Simulation summary

crystal  space group  system  theory  remark  isotropic component of the phosphorus-31 hyperfine tensor [MHz]  ³¹P dipolar HFC A_dip (A∥ = A_iso + 2A_dip) [MHz]
zinc-blende InP  F-43m  C on P's site next to P on In's site, charge 0, spin 1/2, about Cs symmetry, nucleus: P with 4 In at 2.56 to 2.57 Å, 4.33 Å from the atom with the most spin  hybrid DFT (HSE06)  the isotropic part lacks core polarization  88.5  8.04
GaP (gallium phosphide)  -  manganese incorporated on the gallium sublattice, charge 0, spin 2, about C3v symmetry, nucleus: P with 4 Ga at 2.35 to 2.36 Å, 5.95 Å from the atom with the most spin, mean of 6 alike  hybrid DFT (HSE06)  the isotropic part lacks core polarization  4.74  0.50